Computed values

Q: What does PBEsol give for Si: silicon with 1 As and 1 Sb added, and 3 Si removed, in charge state −1, structure 6b2731?
A: The E − E_start is -0.83 eV.

Task: estimate the PBEsol result for HfO2: polar orthorhombic HfO2 with 1 O and 2 Ti added, and 2 Hf removed, in charge state −2, structure c98857.
Answer: E − E_start -0.15 eV

Task: estimate the PBEsol result for GaN: GaN with 1 F, 1 N and 1 Si added, and 1 Ga removed, structure 79db79.
Answer: E − E_start -0.58 eV

Task: estimate the PBEsol result for SiC: 4H-SiC with 1 N and 1 H added, structure 735f0d.
Answer: E − E_start -0.59 eV